Calculated properties

With HSE, we obtain for cubic Cu1 Zn1 (#227) a theoretical bandgap energy of 0.0 eV. In the lab, Cu1 Zn1 (Pm-3m) shows a band gap of 0 eV (metallic, no gap). With HSE, we obtain for triclinic Cd1 Ga3 Pd8 (#1) a theoretical bandgap energy of 0.0 eV. With MACE-MPA-0 (machine-learned potential), we obtain for trigonal N7 Nb4 Ta3 (#156) an E_f of -1.1 eV/atom. With HSE, we obtain for the (11-20) surface of trigonal ordered Hg0.25Zn0.75S (#156) (9.6 Å thick layer) a surface energy γ of 0.3 J/m². Calculations on the (100) surface of tetragonal Ca1 Rh1 Si1 (#129) (6.1 Å thick layer) with GGA-PBEsol yield a mean nearest-neighbor separation of 2.543 Å, a z_max − z_min of the slab's atomic positions of 4.597 Å and a shortest nearest-neighbor distance of 2.330 Å. With r²SCAN+SOC, we obtain for the (10-10) surface of trigonal C3 Nb1 Ti2 (#164) (10.7 Å thick layer) a surface energy γ of 3.8 J/m². With r²SCAN+rVV10, we obtain for the (0001) surface of rhombohedral Mn3 N2 (#167) (6.8 Å thick layer) a net magnetization of 1.5 Bohr magnetons per atom. With SOGGA11, we obtain for Na substituting for Ca in CaAg2In2 (Fmmm) (1 in 6) (remark: doubtful: it includes the strain energy of another functional's geometry) an energy of substitution of 1.1 eV. With GGA-PBEsol, we obtain for the (101) surface of tetragonal Al3 Fe1 Mn2 (#123) (10.8 Å thick layer) a net magnetization of 0.9 Bohr magnetons per atom. Calculations on the (010) surface of orthorhombic Ni4 Pd5 (#71) (8.0 Å thick layer) with GGA-PBEsol yield a surface energy γ of 2.3 J/m². With GGA-PBEsol, we obtain for monoclinic C1 Ga3 N1 P2 Si1 (#6) (remark: doubtful) an effective mass of electrons of 0.19 m₀. With r²SCAN, we obtain for a neutral Ru vacancy (13-fold site) in NbRu3Ge2 (P4/mmm) (24-atom cell, from the pure elements) a ΔEf of 1.7 eV.